Calculated properties

crystal; system; functional; remark; minimum Si–Ni bond length [Å]; length of the longest silicon–nickel bond [Å]; d(Si–Si) [Å]; Si–C bond length to the adsorbate [Å]
bare (010) surface of NiSi (space group Pnma, b < a and b < c); "surface Si atom (bonded to 4 Ni and Si, and to C of the adsorbate; 0.2 Å above the adsorbate-free surface's top heavy atom) beside intact adsorbed acetone, areal coverage of 0.89 per square nanometer"; r2SCAN+rVV10; "the thin slab distorts; the surface is metastable, as it has a lower form"; 2.31; 2.45; 2.46; 2.00